We ran r²SCAN + Landauer transport on Σ3 (112)[1-10] symmetric tilt grain boundary of CsCl-structured RuAl with substitutional Mn on Ru sites (with 2.29 solute atoms per square nanometre) (remark: this method missed its lab check on pure metals' clean boundaries; what a magnetic solute adds depends strongly on the functional; may not be converged) and found that its specific resistance of one spin channel alone (spin up) is 1.91 fΩ m² and its specific resistance of one spin channel alone (spin down) is 2.06 fΩ m².
We ran PBEsol + Landauer transport on Co at the (10-12)[1-210] symmetric tilt grain boundary in hcp Ru (substituting for Ru, 2.92 solute atoms per nm²) (remark: the same calculation in r2SCAN missed its lab check on pure metals' clean boundaries; what a magnetic solute adds depends strongly on the functional; the functionals differ on the solute's moment; may not be converged; its magnetic state is unsure) and found that its specific resistance of one spin channel alone (spin up) is 0.998 fΩ m² and its specific resistance of one spin channel alone (spin down) is 0.998 fΩ m².
We ran PBEsol + Landauer transport on Mn at the Σ9 (221)[1-10] symmetric tilt grain boundary in fcc Cu (substituting for Cu, 1.3 solute atoms per nm²) (remark: the same calculation in r2SCAN missed its lab check on pure metals' clean boundaries; the functionals differ widely on the added resistance; what a magnetic solute adds depends strongly on the functional; may not be converged) and found that its specific resistance of one spin channel alone (spin up) is 0.498 fΩ m² and its specific resistance of one spin channel alone (spin down) is 0.624 fΩ m².
We ran PBEsol + Landauer transport on Mn at the Σ11 (113) symmetric tilt boundary about [1-10] in fcc Rh (substitutional at Rh site, 2.78 solute atoms/nm²) (remark: the same calculation in r2SCAN missed its lab check on pure metals' clean boundaries; what a magnetic solute adds depends strongly on the functional; may not be converged) and found that its specific resistance of one spin channel alone (spin up) is 0.463 fΩ m² and its specific resistance of one spin channel alone (spin down) is 0.623 fΩ m².
We ran r²SCAN + Landauer transport on the C11b MoSi2(110) / 15.5 O atoms per nm² / C11b MoSi2(110) junction (listed from the bottom up, close-packed rows parallel) (remark: this method missed its lab check on sharp joins of pure metals; an idealized interface; sensitive to the cell, as the crystal has few channels; a lower structure may exist) and found that its specific resistance of one spin channel alone (spin up) is 133 fΩ m² and its specific resistance of one spin channel alone (spin down) is 207 fΩ m².
We ran PBEsol + Landauer transport on manganese on the Sc sublattice at the Σ5 (310)[001] symmetric tilt grain boundary in L1₂-ordered Al3Sc (with 1.89 solute atoms per square nanometre) (remark: the same calculation in r2SCAN missed its lab check on pure metals' clean boundaries; what a magnetic solute adds depends strongly on the functional; may not be converged) and found that its specific resistance of one spin channel alone (spin up) is 4.36 fΩ m² and its specific resistance of one spin channel alone (spin down) is 3.92 fΩ m².
We ran PBEsol + Landauer transport on a symmetric Σ5 [001] tilt grain boundary on the (310) plane of CsCl-type NiAl containing Mn in place of Ni (with 1.29 solute atoms per square nanometre) (remark: the same calculation in r2SCAN missed its lab check on pure metals' clean boundaries; what a magnetic solute adds depends strongly on the functional; may not be converged) and found that its specific resistance of one spin channel alone (spin up) is 1.11 fΩ m² and its specific resistance of one spin channel alone (spin down) is 1.90 fΩ m².
We ran r²SCAN + Landauer transport on the Mn-doped Σ9 (114)[1-10] symmetric tilt grain boundary in bcc Mo (substitutional at Mo site, 2.37 solute atoms/nm²) (remark: this method missed its lab check on pure metals' clean boundaries; what a magnetic solute adds depends strongly on the functional; the functionals differ on the solute's moment; may not be converged) and found that its specific resistance of one spin channel alone (spin up) is 1.87 fΩ m² and its specific resistance of one spin channel alone (spin down) is 1.66 fΩ m².